## MgSc2Mn (P4/mmm)
MACE-MPA-0 (machine-learned potential) results
elastic tensor component C44: 41.87 GPa
Poisson's ratio (Voigt–Reuss–Hill average): 0.225
speed of sound (longitudinal, polycrystalline): 4.553 km/s
shear sound speed (polycrystalline): 2.713 km/s
Debye temperature from elastic constants: 327.5 K

## triclinic Ag1 Ga2 I1 S3 (P1), neutral missing S atom (next to 3 Ga), 35-atom host supercell
GW (G₀W₀@r2SCAN) results
calculated max. energy gap near E_F: 1.849 eV
calculated electronic gap between occupied and empty levels: 1.849 eV

## Nb8 Pd1, (001) thin film, film thickness ~14 Å, {110}-oriented with respect to the parent cubic axes
MS-B86bl results
workfunction: 4.45 eV

## D019 WIr3, (10-10) surface plane, 19.0 Å thick film
DFT (LDA) results
remark: doubtful: it includes the strain energy of another functional's geometry
surface energy γ: 3.89 J m⁻²

## monoclinic Ga5 In1 P6 (P2), neutral missing Ga atom (site 3 of 3), 24-atom supercell, referenced to the pure elements
DFT (r2SCAN) results
energy of formation: 4.57 eV

## Ta3Mo13 (Amm2), Sc substituting for Ta (site 1 of 2), 1 in 6
hybrid DFT (HSE06) results
remark: doubtful
substitution energy: 1.24 eV

## Ba3Ga2, (110) film, about 12 Å thick, with Ca for the outermost Ba
DFT (r2SCAN) results
calculated bandgap energy: 0.00 eV

## trigonal As1 Lu1 Pd1 (P31m), Ni substituting for Pd, 1 of 9 replaced
PBE0-1/3+SOC results
remark: doubtful
calculated max. energy gap near E_F: 1.116 eV
calculated electronic gap between occupied and empty levels: 1.116 eV

## monoclinic ordered GeSb2Se1.5Te2.5 (Cm), As substituting for Te (site 5 of 5), 1 of 15 replaced
r2SCAN+rVV10 results
length of lattice vector a: 7.145 Å
cell length b: 4.143 Å
c-axis length: 27.23 Å
average distance from the dopant site to its 6 nearest neighbors: 3.009 Å
per-atom volume change ΔV/V_0: -1.579 %

## tetragonal Fe4 Ni1 Pd4 (I4/mmm)
DFT-PBEsol results
volume: 12.9 Å^3/atom

## hexagonal Cr1 N6 Nb1 W4 (P-6m2), neutral missing W atom (site 2 of 2), 48-atom host supercell
hybrid DFT (HSE06) results
remark: not the ground state
DOS near E_F (about ±0.4 eV): 0.318 states/eV per atom
spin polarisation near the Fermi level: -3.06 %
net spin magnetisation per cell: 11.1 Bohr magnetons
largest atomic spin magnetic moment: 2.683 Bohr magnetons

## LiYW2O8 (P2/c), neutral W-on-Y antisite, 48-atom cell, from the pure elements
DFT (r2SCAN) results
energy of formation: 7.26 eV

## hexagonal ordered Sc1.5Al0.5N (P6_3/mmc), S substituting for N, 1 of 16 replaced
DFT-PBEsol results
DOS near E_F (about ±0.4 eV): 0.381 states/eV per atom

## tetragonal silver tantalate, (101) surface plane, 9.6 Å thick film
DFT-PBEsol results
electron affinity (EA): 4.39 eV

## S4 Te1 Zr1, neutral missing Te atom in a sheet, 36-atom host supercell
hybrid DFT (HSE06) results
calculated max. energy gap near E_F: 1.461 eV
calculated electronic gap between occupied and empty levels: 0.130 eV

## zinc-blende InAs (F-43m)
r2SCAN+rVV10 results
calculated electronic gap between occupied and empty levels: 0.058 eV